Computed values

When a surface Ir atom (bonded to 9 Ir, and to 2 C of the adsorbate; 0.1 Å above the adsorbate-free surface's top heavy atom; one of 2 alike) beside intact adsorbed aniline on clean Ir(111) surface (coverage = 0.98/nm2) is calculated with r²SCAN on r²SCAN+rVV10 geometries, the ground-state q_Bader(Ir) is 0.05 e and the Bader charge on Ir in the core-hole state, including the charge of the hole is -0.11 e.

When interstitial C in monoclinic zirconia (P21/c) (ground-state configuration in each charge state) is calculated with HSE06 (remark: not checked against measurements), the lowest eigenvalue of the elastic dipole tensor in charge state +2, with the Fermi level at the VBM (positive for lattice expansion) is 4.9 eV, the elastic dipole P_mid (intermediate eigenvalue, positive for outward expansion of the crystal), charge +2, EF = VBM is 9.0 eV and the P1 in the +2 charge state for EF = Ev (elastic dipole principal values ordered P1 ≥ P2 ≥ P3, positive for dilatation of the crystal) is 12.7 eV.